Simulation summary

optB88-vdW//rev-vdW-DF2 run on splitting of surface-bound CH₃CH(CH₃)OH into surface-bound CH₃CH(CH₃)O and one hydrogen adatom on iridium (111) precovered with methylcyclopentadienyl at an areal density of 1.9 nm⁻², A = 1.61 nm² (remark: the same calculation in rev-vdW-DF2 missed its lab check on clean surfaces' barriers; any barrier to entering the layer is left out) finished: transition-state energy relative to the gas-phase reactant = -0.14 eV
ωB97M-V//r²SCAN+rVV10 run on fivefold site on the (011̄2) surface of GaF₃, ligand transfer F* + BBr3 → Br* + BFBr2, which hands Br to a top Ga atom (originally bonded to 5 F), cell area 2.01 nm² (remark: not checked against measurements) finished: ΔE of the deepest bound state found vs. the separated reactants = -2.42 eV, ΔE_rxn from the most strongly bound state found to the separated products = 1.34 eV
r²SCAN+rVV10 run on polar orthorhombic (Pca21) HfO2 with Sr on 6.25% of the cation sites and Ta on 12.5% of the cation sites, stress-free, one quasi-random Hf26Ta4Sr2O64 cell, single domain, axis 1 the long one and 3 along the polarization as counted from fluorite (remark: not checked against measurements) finished: C44 = 88 GPa, C55 = 81 GPa, C66 = 120 GPa
ωB97M-V/SMD//B3LYP-D4 with no outer waters run on aqueous conversion of [Cu(C8H4O4)(H2O)2]⁻ (T-shaped, singlet, ligand bound by 1 carboxyl O) to [Cu(C8H4O4)(H2O)3]⁻ (tetrahedral, singlet, ligand bound by 1 carboxyl O), balanced by liquid water; ligand, in any protonation state: phthalate (remark: not checked against measurements) finished: standard Gibbs energy difference (products − reactants) at 25 °C = 4.9 kJ mol⁻¹